When the gas-phase dissociative ionization e⁻ + Hf(MeCp)(NMe2)2 → Hf(NMe2)2 + MeCp⁺ + 2 e⁻ is calculated with PBE0-D3(BJ)//ωB97X-D3(BJ) (remark: not checked against measurements; a ground state's spin is unsure), the thermochemical reaction threshold ΔE(0 K) is 12.08 eV.
When a vacant C site near the SiO2/4H-SiC interface, SiO2 on both polar faces (3.1 Å into the 4H-SiC from interface 2, the C face, (000-1), of 4H-SiC against SiO2, at a site bonded to 4 Si) is calculated with DFT-HSE06 (remark: one site in one model), the net spin moment, q = +2 is 0.00 μB and the closest Si–Si distance across the vacancy at charge +2 is 3.15 Å.
We ran PBEsol ΔSCF on r²SCAN+rVV10 geometries on an O atom (bonded to H and C, and to Rh of the surface) of intact adsorbed iPrOH on bare Rh(111) slab (coverage 1.01 per nm²) and found that its BE(O 1s) relative to the Fermi edge with single-line experimental calibration is 532.59 eV.
We ran ωB97M-V/SMD//B3LYP-D4 on the first transition state in the aqueous cleavage of the Si-N bond of Si(NHSiH3)(NH2)2-NH2 (a cluster model of silicon nitride) by HF with H3O⁺ (3 further explicit waters, etchant at 1 mol/L, its parts already together, associative path; at this point: Si-O forms) and found that its Si(central)–N(leaving) Wiberg index is 0.93, its IAO charge on the central Si atom is 1.77 e, its IAO charge on the leaving N is -1.02 e and its Wiberg bond index of the forming Si–O bond is 0.10.